* Ba6Mg2MnThMo2O18 [Immm]: DFT-r2SCAN shear modulus G 74 GPa, elastic modulus 186 GPa
* AlMoSi [P3212], (11-21) slab: the study of adsorption in HSE06+D4 (starting from r²SCAN's structures) H adsorption energy (HSE06+D4) -0.69 eV, N adsorption energy (HSE06+D4) -1.16 eV, hydrogen adsorption energy minus nitrogen adsorption energy using HSE06 with the D4 dispersion correction 0.48 eV
* tetragonal WSi2, dilute As solute: DFT-r2SCAN As solution energy E_sol 0.84 eV, solution enthalpy ΔH_sol of As at the solid solubility limit 0.96 eV, V(cell with one As solute) − V(pristine cell) 2.9 Å^3, heat of solution at saturation minus that from the element 0.11 eV
* LiSc3Sb2Te2 [R-3m], (0001) surface, slab: large: DFT-r2SCAN adsorption energy E_ads of O at the r2SCAN level 0.63 eV
* Pb4Zr5 [P63/mcm]: DFT-r2SCAN total magnetic moment per atom 0.00 Bohr magnetons per atom
* ZnCaSiO4 [Pnma]: DFT-r2SCAN shear modulus G 48 GPa, elastic modulus 127 GPa
* Re3ZnN6 [P63/mcm]: DFT-r2SCAN total magnetic moment per atom 0.00 Bohr magnetons per atom
* Mg4Fe8S7O32SeF8 [P1]: r²SCAN+U compression modulus 69 GPa
* Cd2Pd3Mn [P2/m]: DFT-r2SCAN atomic volume 16.3 Å³/atom
* WIr2 [P21/m]: DFT-r2SCAN mass density 21.50 g/cm^3, energy relative to competing phases 26 meV/atom, E_coh 7.75 eV/atom, Fermi-level density of states 0.45 per eV per atom
* cubic perovskite MgKF3, (1 1 0) slab: r²SCAN+rVV10 surface formation energy 1.00 J/m^2
* Al2Ni4FeTi [P4/mmm]: DFT-r2SCAN total magnetic moment per atom 0.00 Bohr magnetons per atom
* PtCaSr2SbTe2 [P63/mmc]: DFT-r2SCAN ΔEf -1.57 eV/atom
* GdNaRb2H6 [Fm-3m]: DFT-r2SCAN ΔEf -0.33 eV/atom
* Y7Li3Ge2S8 [R3m]: DFT-r2SCAN total magnetic moment per atom 0.00 Bohr magnetons per atom
* NiCuS4 [P21/c], (0 1 0) slab, slab: large: DFT-r2SCAN adsorption energy E_ads of F at the r2SCAN level 0.50 eV
* GaNiCe [P-62m]: DFT-r2SCAN shear modulus G 42 GPa, elastic modulus 110 GPa
* Li3BaCaPN4 [Cc]: an optimally tuned hybrid with spin-orbit coupling calculated bandgap energy 4.12 eV
* NbCuO4 [P2/c]: DFT-r2SCAN atomic volume 10.8 Å³/atom
* Mo12Mg11O48 [P-1]: r²SCAN+U mass density 3.84 g/cm^3, energy relative to competing phases 57 meV/atom
* Ni2Y5 [C2/c], (1 1 -1) slab, non-spin-polarized: DFT-r2SCAN work function φ 3.01 eV
* Sc4GeP3 [Pm-3m]: DFT-r2SCAN mass density 3.71 g/cm^3, energy relative to competing phases 91 meV/atom, E_coh 5.17 eV/atom, Fermi-level density of states 0.26 per eV per atom
* CoSi3P4 [I-42m]: DFT-r2SCAN maximum magnetic moment on an individual atom 0.85 μB, volume magnetization μ0M 0.08 T, unsigned degree of spin polarisation at EF 98 %, magnetic energy difference ΔE = E_other − EFM (lowest-energy other order) 27 meV per magnetic atom
* Gd2O5 [C2/m]: r²SCAN+rVV10 total magnetic moment per atom 0.00 Bohr magnetons per atom